Computed values

According to r²SCAN+rVV10, the reaction Al-O + NH3 → Al-NH2 + H-O of one molecule with one Al-O bond in Al2SiO5 in non-crystalline form (avg. over 2 typical bond sites) (remark: barely checked against measurements; a learned potential made the glass; probably about 0.2 eV too low, to judge by coupled cluster on molecules; the search is unsure in glasses with a metal; at some sites the attacked bond doesn't fully break) has a transition-state energy relative to the gas-phase molecule and pristine glass of 2.78 eV. According to r²SCAN+rVV10, the reaction N-Ta(NtBu)(NEt2)2* + H → N-Ta(NtBu)(NEt2)* + HNEt2 (ligand's removal by a hydrogen atom; following N-H* + Ta(NtBu)(NEt2)3 → N-Ta(NtBu)(NEt2)2* + HNEt2; the grafted Ta is bonded to one N of the surface) on θ-TaN(0001), with a full layer of NH in the places of the next N (0.89 nm² cell) (remark: not checked against measurements; its electronic state is in doubt) has a saddle-point energy relative to the separated reactants of -0.19 eV and a barrier for the back reaction of the adsorbed products of 2.93 eV. According to HSE06-D3(BJ)//r²SCAN+rVV10, the reaction O-H* + Cr(acac)3 → O-Cr(acac)2* + Hacac (first ligand exchange) on α-cristobalite SiO2(101) surface with a single-silanol density of 4.9 nm⁻² (1.63 nm² supercell) (remark: r2SCAN+rVV10 missed its lab check on barriers; a structure isn't fully relaxed; the saddle may be that of another motion) has a saddle-point energy relative to the separated reactants of -0.36 eV. According to r²SCAN+rVV10, the reaction Si-O + CH3OH → Si-OCH3 + H-O of one molecule with one Si-O bond in a-SiOC (9 at.% C, H-free, Si42C10O64 supercell) (one site chosen for a low-lying TS, d(Si–O) = 1.67 Å, ∠Si–O–Si = 158°, 4 O on the attacked Si, 2 Si on the leaving O) (remark: barely checked against measurements; the glass is a bond-switching model; probably about 0.2 eV too low, to judge by coupled cluster on molecules) has a transition-state energy relative to the gas-phase molecule and pristine glass of -0.49 eV.